{"compound": "Sc2Ti2O7", "space_group": "C2/m", "method": "DFT (r2SCAN)", "κL along the highest-κ direction at 300 K (r2SCAN, BTE) [W m⁻¹ K⁻¹]": 7.63}
{"compound": "MgHg2Te3", "space_group": "Cc", "method": "DFT (r2SCAN)", "κL along the highest-κ direction at 300 K (r2SCAN, BTE) [W m⁻¹ K⁻¹]": 0.62}
{"compound": "ZnAlSbS", "space_group": "R3m", "method": "r2SCAN+rVV10", "κL along the highest-κ direction at 300 K (r2SCAN, BTE) [W m⁻¹ K⁻¹]": 7.05}
{"compound": "ZnAlPSe", "space_group": "Pca21", "system": "temperature: 300", "method": "r2SCAN+rVV10", "κL along the highest-κ direction at 300 K (r2SCAN, BTE) [W m⁻¹ K⁻¹]": 16.30, "isotopically pure average lattice thermal conductivity at 300 K (r2SCAN, BTE) [W m⁻¹ K⁻¹]": 14.16, "proportion of heat-carrying phonon scattering due to four-phonon interactions in an r2SCAN BTE calculation at 300 K [%]": 9.0, "Λ50 at 300 K (phonon BTE, r2SCAN) [nm]": 220.7, "lattice thermal conductivity along the a axis at 300 K from the Boltzmann transport equation with r2SCAN [W m⁻¹ K⁻¹]": 12.75, "phonon thermal conductivity along b at 300 K from r²SCAN Boltzmann transport calculations [W m⁻¹ K⁻¹]": 12.01}
{"compound": "CdInAsS", "space_group": "R3m", "method": "r2SCAN+rVV10", "κL along the highest-κ direction at 300 K (r2SCAN, BTE) [W m⁻¹ K⁻¹]": 12.86}
{"compound": "ordered Mg0.75Zn0.25Se", "space_group": "Pmn2_1", "system": "temperature: 300", "method": "r2SCAN+rVV10", "κL along the highest-κ direction at 300 K (r2SCAN, BTE) [W m⁻¹ K⁻¹]": 12.29, "isotopically pure average lattice thermal conductivity at 300 K (r2SCAN, BTE) [W m⁻¹ K⁻¹]": 12.57, "proportion of heat-carrying phonon scattering due to four-phonon interactions in an r2SCAN BTE calculation at 300 K [%]": 16.1, "Λ50 at 300 K (phonon BTE, r2SCAN) [nm]": 114.4, "lattice thermal conductivity along the a axis at 300 K from the Boltzmann transport equation with r2SCAN [W m⁻¹ K⁻¹]": 11.92, "phonon thermal conductivity along b at 300 K from r²SCAN Boltzmann transport calculations [W m⁻¹ K⁻¹]": 11.52}
{"compound": "Zn3BeS4", "space_group": "I-42m", "system": "temperature: 300", "method": "DFT (r2SCAN)", "κL along the highest-κ direction at 300 K (r2SCAN, BTE) [W m⁻¹ K⁻¹]": 19.73, "isotopically pure average lattice thermal conductivity at 300 K (r2SCAN, BTE) [W m⁻¹ K⁻¹]": 20.13, "proportion of heat-carrying phonon scattering due to four-phonon interactions in an r2SCAN BTE calculation at 300 K [%]": 9.2, "Λ50 at 300 K (phonon BTE, r2SCAN) [nm]": 249.4, "lattice thermal conductivity along the a axis at 300 K from the Boltzmann transport equation with r2SCAN [W m⁻¹ K⁻¹]": 18.52, "phonon thermal conductivity along b at 300 K from r²SCAN Boltzmann transport calculations [W m⁻¹ K⁻¹]": 18.52}
{"compound": "ordered GeTe0.875Se0.125", "space_group": "R3m", "method": "r2SCAN+rVV10", "κL along the highest-κ direction at 300 K (r2SCAN, BTE) [W m⁻¹ K⁻¹]": 2.78}
{"compound": "InAsO3", "space_group": "Pnma", "system": "temperature: 300", "method": "DFT (r2SCAN)", "κL along the highest-κ direction at 300 K (r2SCAN, BTE) [W m⁻¹ K⁻¹]": 8.60, "isotopically pure average lattice thermal conductivity at 300 K (r2SCAN, BTE) [W m⁻¹ K⁻¹]": 8.18, "proportion of heat-carrying phonon scattering due to four-phonon interactions in an r2SCAN BTE calculation at 300 K [%]": 3.8, "Λ50 at 300 K (phonon BTE, r2SCAN) [nm]": 40.9, "lattice thermal conductivity along the a axis at 300 K from the Boltzmann transport equation with r2SCAN [W m⁻¹ K⁻¹]": 7.48, "phonon thermal conductivity along b at 300 K from r²SCAN Boltzmann transport calculations [W m⁻¹ K⁻¹]": 8.38}
{"compound": "Hf3SnO8", "space_group": "P1", "system": "temperature: 300", "method": "DFT (r2SCAN)", "κL along the highest-κ direction at 300 K (r2SCAN, BTE) [W m⁻¹ K⁻¹]": 7.35, "isotopically pure average lattice thermal conductivity at 300 K (r2SCAN, BTE) [W m⁻¹ K⁻¹]": 6.82, "proportion of heat-carrying phonon scattering due to four-phonon interactions in an r2SCAN BTE calculation at 300 K [%]": 3.8, "Λ50 at 300 K (phonon BTE, r2SCAN) [nm]": 44.3, "lattice thermal conductivity along the a axis at 300 K from the Boltzmann transport equation with r2SCAN [W m⁻¹ K⁻¹]": 7.31, "phonon thermal conductivity along b at 300 K from r²SCAN Boltzmann transport calculations [W m⁻¹ K⁻¹]": 7.18}
{"compound": "orthorhombic CaZrO3", "method": "DFT (r2SCAN)", "κL along the highest-κ direction at 300 K (r2SCAN, BTE) [W m⁻¹ K⁻¹]": 4.52}
{"compound": "Rb2Li2SiO4", "space_group": "P-1", "method": "DFT (r2SCAN)", "κL along the highest-κ direction at 300 K (r2SCAN, BTE) [W m⁻¹ K⁻¹]": 1.54}
{"compound": "LiCd2InTe4", "space_group": "I-42m", "method": "r2SCAN+rVV10", "κL along the highest-κ direction at 300 K (r2SCAN, BTE) [W m⁻¹ K⁻¹]": 3.66}
{"compound": "TeO3", "space_group": "R-3c", "method": "DFT (r2SCAN)", "κL along the highest-κ direction at 300 K (r2SCAN, BTE) [W m⁻¹ K⁻¹]": 78.66}
{"compound": "Ca2Sn", "space_group": "Pnma", "method": "DFT (r2SCAN)", "κL along the highest-κ direction at 300 K (r2SCAN, BTE) [W m⁻¹ K⁻¹]": 1.64}
{"compound": "MgBeSi2P4", "space_group": "I-4", "method": "DFT (r2SCAN)", "κL along the highest-κ direction at 300 K (r2SCAN, BTE) [W m⁻¹ K⁻¹]": 36.99}
{"compound": "rhombohedral LaAlO3", "space_group": "R-3c", "method": "DFT (r2SCAN)", "κL along the highest-κ direction at 300 K (r2SCAN, BTE) [W m⁻¹ K⁻¹]": 11.50}
{"compound": "Y3BiO7", "space_group": "Cmcm", "method": "DFT (r2SCAN)", "κL along the highest-κ direction at 300 K (r2SCAN, BTE) [W m⁻¹ K⁻¹]": 3.46}
{"compound": "InO", "space_group": "I4/mmm", "method": "DFT (r2SCAN)", "κL along the highest-κ direction at 300 K (r2SCAN, BTE) [W m⁻¹ K⁻¹]": 25.16}
{"compound": "ZnIn2SnP4", "space_group": "I-4", "system": "temperature: 300", "method": "r2SCAN+rVV10", "κL along the highest-κ direction at 300 K (r2SCAN, BTE) [W m⁻¹ K⁻¹]": 41.53, "isotopically pure average lattice thermal conductivity at 300 K (r2SCAN, BTE) [W m⁻¹ K⁻¹]": 43.37, "proportion of heat-carrying phonon scattering due to four-phonon interactions in an r2SCAN BTE calculation at 300 K [%]": 22.1, "Λ50 at 300 K (phonon BTE, r2SCAN) [nm]": 528.5, "lattice thermal conductivity along the a axis at 300 K from the Boltzmann transport equation with r2SCAN [W m⁻¹ K⁻¹]": 41.53, "phonon thermal conductivity along b at 300 K from r²SCAN Boltzmann transport calculations [W m⁻¹ K⁻¹]": 41.53}
{"compound": "Li4BaP2", "space_group": "R-3m", "method": "DFT (r2SCAN)", "κL along the highest-κ direction at 300 K (r2SCAN, BTE) [W m⁻¹ K⁻¹]": 3.39, "r2SCAN gain in phonon thermal conductivity at 300 K with all elements monoisotopic [%]": 1.32}
{"compound": "Ca2Pd3O8", "space_group": "C2/m", "system": "temperature: 300", "method": "r2SCAN+rVV10", "κL along the highest-κ direction at 300 K (r2SCAN, BTE) [W m⁻¹ K⁻¹]": 21.92, "isotopically pure average lattice thermal conductivity at 300 K (r2SCAN, BTE) [W m⁻¹ K⁻¹]": 18.89, "proportion of heat-carrying phonon scattering due to four-phonon interactions in an r2SCAN BTE calculation at 300 K [%]": 3.1, "Λ50 at 300 K (phonon BTE, r2SCAN) [nm]": 74.5, "lattice thermal conductivity along the a axis at 300 K from the Boltzmann transport equation with r2SCAN [W m⁻¹ K⁻¹]": 12.58, "phonon thermal conductivity along b at 300 K from r²SCAN Boltzmann transport calculations [W m⁻¹ K⁻¹]": 21.92}
{"compound": "Ag4HfTe4", "space_group": "I-42m", "method": "DFT (r2SCAN)", "κL along the highest-κ direction at 300 K (r2SCAN, BTE) [W m⁻¹ K⁻¹]": 0.90}
{"compound": "double perovskite Ba2InTaO6", "system": "temperature: 300", "method": "DFT (r2SCAN)", "κL along the highest-κ direction at 300 K (r2SCAN, BTE) [W m⁻¹ K⁻¹]": 6.59, "isotopically pure average lattice thermal conductivity at 300 K (r2SCAN, BTE) [W m⁻¹ K⁻¹]": 6.62, "proportion of heat-carrying phonon scattering due to four-phonon interactions in an r2SCAN BTE calculation at 300 K [%]": 14.4, "Λ50 at 300 K (phonon BTE, r2SCAN) [nm]": 13.4, "lattice thermal conductivity along the a axis at 300 K from the Boltzmann transport equation with r2SCAN [W m⁻¹ K⁻¹]": 6.59, "phonon thermal conductivity along b at 300 K from r²SCAN Boltzmann transport calculations [W m⁻¹ K⁻¹]": 6.59}